Formula  Space group  Case  Method  Result  measured
CsHSeO4  P2_1/c, No. 14  -  DFT-PBEsol  cell volume per atom 17 Å^3/atom  -
wurtzite GaAs  P6_3mc, No. 186  neutral Ga-on-As antisite (Ga_As), 36-atom cell, As-rich  PET-OMat-S+D3(BJ) (machine-learned potential)  ΔEf 2.5 eV  -
Ga2AlP3  P3m1  (11-20) surface, 5.8 Å film  DFT-PBEsol  surface energy per unit area 1.0 J m-2  -
ZrTiGe2(0 1 0) surface  Amm2, No. 38  5.8 Å film  DFT-PBE  average nearest-neighbor distance 2.696 angstrom; z_max − z_min of the slab's atomic positions 4.181 angstrom; shortest interatomic contact 2.621 angstrom  -
wurtzite CdS(11-20) surface  -  4.2 Å film  PW91  electron affinity (EA) 3.8 eV  CdS (P63mc): electron affinity 4.5 eV (approximate value)
Zn5S3Te2  C2, No. 5  -  DFT-PBEsol  cell length a 12.57 angstrom; unit-cell parameter b 5.635 angstrom; c-axis lattice parameter 8.899 angstrom  -
InGaAl2N4(1 0 0) surface  I-4, No. 82  11.4 Å film  HSEsol  computed lowest direct bandgap 1.244 eV  -
ZrHfC2  R-3m, No. 166  -  PET-OMat-S (machine-learned potential)  cell volume per atom 13 Å^3/atom  -